Computed values

- Ru(0001) (clean surface), (cyclopentadienyl)tris(dimethylamido)hafnium adsorbed on a full inhibitor layer of isopropanol (bound by iPrOH → C3H7O* + ½ H2; 3.8 per nm²), 1.57 nm² of surface per supercell: transition-state theory on r²SCAN+rVV10 (remark: not checked against measurements; with estimated vibrations) log10 of the rate constant of molecular desorption in s⁻¹ (150 °C) 12.5